First-principles data

When Al2 Ga2 Lu3 O12 Sc1 (#146) is calculated with DFT-PBE, the elastic stiffness c44 is 72.16 GPa and the highest zone-center phonon frequency of the computed cell is 666.4 cm^-1. When Fe1 Mn1 Te2 (#164) is calculated with MACE-MPA-0 (machine-learned potential), the elastic stiffness c44 is 38.38 GPa. We ran PET-MAD-S 1.6 (machine-learned potential) on MgAl3B8 (P6/mmm) and found that its elastic stiffness c44 is 56.42 GPa and its ν_H is 0.212. We ran PET-MAD-S 1.6 (machine-learned potential) on Hg5SSe4 (R3m) and found that its elastic stiffness c44 is 10.91 GPa, its ν_H is 0.378, its longitudinal acoustic velocity (polycrystalline average) is 2.877 km s⁻¹, its v_t (polycrystal) is 1.273 km s⁻¹ and its Debye characteristic temperature from elastic data is 139.2 K. When Al2 C1 S1 (#156) is calculated with PET-MAD-S 1.6+D3(BJ) (machine-learned potential), the elastic stiffness c44 is 44.82 GPa, the ν_H is 0.227, the longitudinal acoustic velocity (polycrystalline average) is 8.376 km s⁻¹, the v_t (polycrystal) is 4.976 km s⁻¹ and the Debye characteristic temperature from elastic data is 662.8 K. When C3 Ta2 V1 (#164) is calculated with PET-OMat-S (machine-learned potential), the elastic stiffness c44 is 216.4 GPa. We ran rVV10 on O1 Pt1 Se1 (#156) and found that its elastic stiffness c44 is 33.69 GPa. When C1 Hf4 N5 Nb2 (#156) is calculated with SevenNet-l3i5 (machine-learned potential), the elastic stiffness c44 is 137.3 GPa and the ν_H is 0.318. We ran PET-OMAD-S (machine-learned potential) on C1 Hf3 N2 (#164) and found that its elastic stiffness c44 is 193.8 GPa and its ν_H is 0.231. We ran SevenNet-0 (machine-learned potential) on ordered Hf₀.₈Zr₀.₂C (#166) and found that its elastic stiffness c44 is 180.8 GPa and its ν_H is 0.250. When C3 Hf1 Nb1 Ti1 (#156) is calculated with PET-MAD-S 1.6 (machine-learned potential), the elastic stiffness c44 is 201.7 GPa. We ran PET-OMAD-S+D3(BJ) (machine-learned potential) on InGaSe2 (R3m) and found that its elastic stiffness c44 is 15.04 GPa and its ν_H is 0.264. We ran MACE-MPA-0 (machine-learned potential) on CdHgZn2S4 (R3m) and found that its elastic stiffness c44 is 18.56 GPa and its ν_H is 0.332. We ran PET-OMat-S (machine-learned potential) on Cr1 Te3 V1 (#148) and found that its elastic stiffness c44 is 32.78 GPa, its highest zone-center phonon frequency of the computed cell is 229.7 cm^-1, its ν_H is 0.292, its longitudinal acoustic velocity (polycrystalline average) is 3.480 km s⁻¹, its v_t (polycrystal) is 1.887 km s⁻¹ and its Debye characteristic temperature from elastic data is 215.4 K. We ran rigid-ion Morse (force field) on MgZnSi2O6 (R3) and found that its elastic stiffness c44 is 63.71 GPa, its highest zone-center phonon frequency of the computed cell is 920.5 cm^-1, its ν_H is 0.322, its longitudinal acoustic velocity (polycrystalline average) is 8.249 km s⁻¹, its v_t (polycrystal) is 4.229 km s⁻¹ and its Debye characteristic temperature from elastic data is 673.9 K. When ScIn2AlO6 (R3) is calculated with MACE-MPA-0+D3(BJ) (machine-learned potential), the elastic stiffness c44 is 77.97 GPa and the ν_H is 0.300. When Ag1 Bi1 O2 (#166) is calculated with MACE-MPA-0 (machine-learned potential), the elastic stiffness c44 is 5.99 GPa, the ν_H is 0.399, the longitudinal acoustic velocity (polycrystalline average) is 3.588 km s⁻¹, the v_t (polycrystal) is 1.473 km s⁻¹ and the Debye characteristic temperature from elastic data is 186.3 K. When Ag1 Se2 Y1 (#156) is calculated with PET-OMAD-S+D3(BJ) (machine-learned potential), the elastic stiffness c44 is 8.60 GPa. We ran DFT-PBEsol on Cd2HgSeTe2 (P3m1) (remark: doubtful) and found that its elastic stiffness c44 is 12.18 GPa, its ν_H is 0.365, its longitudinal acoustic velocity (polycrystalline average) is 3.086 km s⁻¹, its v_t (polycrystal) is 1.421 km s⁻¹ and its Debye characteristic temperature from elastic data is 149.6 K. When Gd1 K1 O1 Se1 (#160) is calculated with SevenNet-l3i5 (machine-learned potential), the elastic stiffness c44 is 16.66 GPa. We ran PET-OMat-S (machine-learned potential) on Ga1 In1 S3 (#161) and found that its elastic stiffness c44 is 8.06 GPa, its ν_H is 0.378, its longitudinal acoustic velocity (polycrystalline average) is 4.506 km s⁻¹, its v_t (polycrystal) is 1.993 km s⁻¹ and its Debye characteristic temperature from elastic data is 243.5 K. We ran PET-OMAD-S (machine-learned potential) on Cu1 Se2 Zn1 (#160) and found that its elastic stiffness c44 is 13.99 GPa, its ν_H is 0.392, its longitudinal acoustic velocity (polycrystalline average) is 3.977 km s⁻¹, its v_t (polycrystal) is 1.675 km s⁻¹ and its Debye characteristic temperature from elastic data is 204.5 K. When Au3Ag2Cu7 (P-4m2) is calculated with PET-OMat-S (machine-learned potential), the elastic stiffness c44 is 44.17 GPa. We ran PBE+D3(BJ) on MgZnAsCl (P3m1) (remark: doubtful) and found that its elastic stiffness c44 is 8.07 GPa and its ν_H is 0.356. When Y3ScB8 (P6/mmm) is calculated with MACE-MPA-0 (machine-learned potential), the elastic stiffness c44 is 125.5 GPa, the highest zone-center phonon frequency of the computed cell is 697.6 cm^-1, the mixing energy relative to ScB₂ and YB₂ in the P6/mmm structure is 27.83 meV atom⁻¹, the ν_H is 0.172, the longitudinal acoustic velocity (polycrystalline average) is 8.587 km s⁻¹ and the v_t (polycrystal) is 5.407 km s⁻¹. When C1 S1 Tl2 V1 (#187) is calculated with PET-OMat-S (machine-learned potential), the elastic stiffness c44 is 15.61 GPa and the ν_H is 0.321. When boron nitride (#187) is calculated with rVV10, the elastic stiffness c44 is 4.88 GPa. We ran DFT-PBEsol on palladium sulfide (#131) and found that its elastic stiffness c44 is 12.69 GPa, its ν_H is 0.418, its longitudinal acoustic velocity (polycrystalline average) is 4.775 km s⁻¹, its v_t (polycrystal) is 1.794 km s⁻¹ and its Debye characteristic temperature from elastic data is 229.7 K. When ordered Ge₀.₅Si₂Sn₀.₅C₂ (#160) is calculated with PET-OMat-S (machine-learned potential), the elastic stiffness c44 is 76.35 GPa, the ν_H is 0.253 and the Vickers hardness H_V from an empirical formula is 12.64 GPa. We ran SevenNet-0 (machine-learned potential) on MgPbSSe (R3m) and found that its elastic stiffness c44 is 29.24 GPa. We ran SevenNet-0 (machine-learned potential) on Nb2W2Mo (I4/mmm) and found that its elastic stiffness c44 is 26.23 GPa and its ν_H is 0.435. We ran DFT-r2SCAN on ordered SnS₁.₂₅Se₀.₇₅ (#160) and found that its elastic stiffness c44 is 23.36 GPa, its ν_H is 0.234, its longitudinal acoustic velocity (polycrystalline average) is 4.031 km s⁻¹, its v_t (polycrystal) is 2.375 km s⁻¹ and its Debye characteristic temperature from elastic data is 267.9 K.